When the (100) surface of tetragonal ordered Hf0.5Zr0.5O2 in I-4m2, tetragonal (6.0 Å thin film) is calculated with HSE06@PBE, the theoretical band gap is 5.62 eV.

We ran DFT (PBEsol) on an iron substitutional on nickel (FeNi) in beta1-NiZn in P4/mmm, tetragonal (25% Fe doping) and found that its lattice constant a is 2.628 Å, its lattice constant c is 3.378 Å, its mean distance from the doped site to its 12 nearest neighbours is 2.550 Å and its change in volume per atom is 1.496 %.

When orthorhombic AuCuSn2 in Pnnm, orthorhombic is calculated with MACE-MPA-0 (machine-learned potential), the shear modulus (Hill average) is 20.12 GPa and the Young's modulus (Hill average) is 55.33 GPa.

When a freestanding sheet of tetragonal Sn3ZnO4 in I4mm, tetragonal (1L nanosheet) is calculated with PBE0@PBE, the theoretical band gap is 4.24 eV.

When TiMoSi2 in P21/m is calculated with PET-OMat-S (machine-learned potential) (remark: doubtful: it relaxed to a cell whose proportions differ from the given one's by over 8%), the bulk modulus is 177 GPa.

When rhombohedral Sc3PO7 in R3m, rhombohedral is calculated with SevenNet-0 (machine-learned potential), the shear modulus (Hill average) is 28.45 GPa, the Young's modulus (Hill average) is 78.55 GPa, the elastic constant C11 is 123.6 GPa, the elastic constant C12 is 88.58 GPa, the elastic constant C13 is 101.7 GPa and the elastic constant C33 is 186.8 GPa.

We ran DFT (PBE) on the (001) surface of beta-WB (7.8 Å thin film) and found that its density of states within about 0.2 eV of the Fermi level is 0.609 states/eV per atom.

We ran PET-OMAD-S (machine-learned potential) on the (11-20) surface of W2CO in P3m1 (5.9 Å film) and found that its surface energy is 1.37 J/m².

When a sheet of Sn3GeO4 in P21 (1 layer) is calculated with DFT-LDA (remark: doubtful), the electron affinity is 3.13 eV.

When a neutral Fe vacancy in bcc Fe in Im-3m (32-atom cell, from the pure elements) is calculated with DFT (PBE), the formation energy is 2.28 eV. As measured, Fe (α, Im-3m) has a vacancy formation energy of 1.6 eV (ferromagnetic).

We ran r2SCAN+D4 on a freestanding sheet of monoclinic BiSbTe3 in Cm, monoclinic (2L) and found that its electron affinity is 4.29 eV.

When the (010) surface of orthorhombic CrAs in Pnma, orthorhombic (3.6 Å thin film) is calculated with DFT (PBE), the net magnetic moment is 1.33 μB per atom.

When monoclinic Mg4ZnCdO6 in Pm, monoclinic is calculated with SevenNet-l3i5+D3(BJ) (machine-learned potential), the formation energy is -2.26 eV per atom.

We ran PET-OMat-S (machine-learned potential) on the (10-10) surface of wurtzite BP (8.3 Å thin film) and found that its surface energy is 1.56 J/m².

We ran DFT (r2SCAN) on a gold substitutional on copper (AuCu) in tetragonal LaCu2Ge2 in I4/mmm, tetragonal (1/10 substitution) and found that its lattice constant a is 4.241 Å, its lattice constant c is 10.21 Å, its mean distance from the doped site to its 4 nearest neighbours is 2.574 Å and its change in volume per atom is 1.606 %.

We ran SCAN on tetragonal ScAl3 in P4/mmm, tetragonal (at a (001) biaxial strain of -1.5%) and found that its density of states within about 0.4 eV of the Fermi level is 0.299 states/eV per atom.

We ran PBE+D3(BJ) on a freestanding sheet of matlockite-type BiOI (2L) and found that its electron affinity is 4.68 eV.

When the (010) surface of monoclinic HfMoAs4 in Cm, monoclinic (6.7 Å thin film) is calculated with DFT (PBEsol), the surface energy is 1.64 J/m².

We ran DFT (PBE) on trigonal PtNiAl3 in P3m1, trigonal and found that its density of states within about 0.2 eV of the Fermi level is 0.215 states/eV per atom, its shear modulus (Hill average) is 77.94 GPa, its Young's modulus (Hill average) is 197.3 GPa, its elastic constant C11 is 229.2 GPa, its elastic constant C12 is 90.69 GPa and its elastic constant C13 is 85.85 GPa.

When A15 Cr3Si is calculated with DFT (PBE), the density of states within about 0.4 eV of the Fermi level is 0.711 states/eV per atom.

We ran DFT (PBEsol) on neutral lithium at an interstitial site (Li(i)) in tetragonal PbGeSi14 in P-42m, tetragonal (32-atom cell, μ_i = μ_i(pure element)) and found that its formation energy is -0.13 eV.

We ran DFT (PBE) on C substituting for Ge in Si2GeSn in R3m (1 in 7) and found that its substitution energy is 0.99 eV.

When the (11-20) surface of hexagonal CrP in P6_3/mmc, hexagonal (7.6 Å thin film) is calculated with DFT-LDA (remark: doubtful), the theoretical band gap is 0.00 eV.

When the (100) surface of ZrO2 in P42/nmc (9.0 Å film) is calculated with DFT (PBEsol), the electron affinity is 2.13 eV. In experiments on ZrO2 (phase not stated), the electron affinity is 2.07 eV.

When tetragonal AlB2P3 in I-4m2, tetragonal is calculated with DFT (PBEsol), the theoretical band gap is 0.43 eV.

When a neutral missing cesium atom (VCs) in cubic CsRbZrCl6 in F-43m, cubic (36-atom cell, μ_i = μ_i(pure element)) is calculated with DFT (PBEsol) (remark: doubtful: it includes the strain energy of another functional's geometry), the formation energy is 5.73 eV.

When the (010) surface of InAlGa2S6 in Cm (5.5 Å film) is calculated with DFT (PBEsol), the surface energy is 0.35 J/m².

We ran DFT (PBEsol) on a (001)-cut slab of NiSi (film thickness ~11 Å) and found that its density of states within about 0.2 eV of the Fermi level is 0.386 states/eV per atom.

We ran DFT (r2SCAN) on the (111) surface of β-Co (15.9 Å thin film) (remark: doubtful) and found that its density of states within about 0.2 eV of the Fermi level is 2.187 states/eV per atom.

When the (11-20) surface of trigonal ZrNb3C2N2 in P3m1, trigonal (4.6 Å thin film) is calculated with DFT (PBEsol), the mean distance to the nearest neighbour is 2.045 Å, the distance between the film's outermost nuclei is 3.124 Å and the shortest distance between two atoms is 1.963 Å.

We ran revPBE+D3(BJ) on a bismuth substitutional on zinc (BiZn) in rhombohedral ZnSiN2 in R3m, rhombohedral (1/7 substitution) (remark: doubtful: it includes the strain energy of another functional's geometry) and found that its substitution energy is 4.49 eV.

When the (11-20) surface of hexagonal AgCu2Sn in P-6m2, hexagonal (8.1 Å thin film) is calculated with DFT-LDA (remark: doubtful: the cells may differ in a second way, such as a distortion that only some of them made, so their differences needn't come from the stated change), the surface energy is 1.10 J/m².